First-principles data

DFT (LDA) predicts that the (110) surface of ZrTiSi4 (space group F222) (8.6 Å film) has a work function Φ of 4.20 eV.

PBE+D3(BJ) gives a 2D form of BiC2V (space group P3m1, trigonal) (1-layer-thick film) (remark: doubtful) a work function Φ of 4.29 eV.

DFT (r2SCAN) predicts that the (001) facet of FeB-type LaSi (space group Pnma, orthorhombic) (11.9 Å thin film) has a work function Φ of 3.22 eV.

rev-vdW-DF2 gives a 2D form of CoI2 (space group P-3m1, trigonal) (number of layers: 4) a work function Φ of 4.80 eV.

DFT (PBEsol) predicts that the (010) facet of PRuZr (space group Pnma, orthorhombic) (7.7 Å thin film) has a work function Φ of 4.17 eV.

DFT (PBEsol) predicts that the (010) facet of AgMo (space group P2_1/m, monoclinic) (8.2 Å thin film) has a work function Φ of 4.55 eV.

DFT (PBEsol) predicts that the (101) facet of delta′-NTi2 (11.2 Å thin film) has a work function Φ of 2.86 eV.

DFT (r2SCAN) gives a (11-20)-oriented slab of AsP (roughly 9 Å in thickness, outermost As sites occupied by Sb) a work function Φ of 4.46 eV.

DFT (PBE) predicts that the (001) facet of B20 GeMn (4.8 Å thin film) has a work function Φ of 4.52 eV.

rev-vdW-DF2 predicts that a 2D form of MoSe10Sn2Ti2 (space group C2, monoclinic) (number of layers: 2) (remark: doubtful: the cells may differ in a second way, such as a distortion that only some of them made, so their differences needn't come from the stated change) has a work function Φ of 5.61 eV.

revPBE predicts that the (10-10) facet of Al5W (space group P6_322, hexagonal) (8.5 Å thin film) has a work function Φ of 3.90 eV.

DFT (LDA) gives the (001) facet of face-centered cubic Al (22.2 Å thin film) a work function Φ of 4.48 eV. When it is measured, the work function is 4.41 eV (fcc, (001) face).